Compound; Symmetry; Case; Method; Average DOS within approximately ±0.4 eV of the Fermi level [states/eV per atom]
ZrPS; C2/m; -; GGA-PBEsol; 0.183
V6RhPt; Pm-3; -; AM05; 1.151
MgPd7As2Te2; I4/mmm; sulfur-on-tellurium substitution, site fraction 1/4; HSE; 0.332
Zr2TiC3; I4/mmm; tungsten-on-titanium substitution, site fraction 1/5; r²SCAN; 0.190
Sc2Ga2Al; P4/mbm; -; r2SCAN+SOC; 0.449
Pt5SnP; P4/mmm; iridium-on-platinum substitution (11-fold site), site fraction 1/20; r²SCAN; 0.311
W3Ru3Pt2; Pmmm; neutral ruthenium on the tungsten site (next to 4 Pt, 4 Ru and 4 W), supercell size: 32 atoms; r2SCAN+SOC; 0.592
Ca2AuAg; Fm-3m; lead-on-gold substitution, site fraction 1/8; GGA-PBEsol; 0.576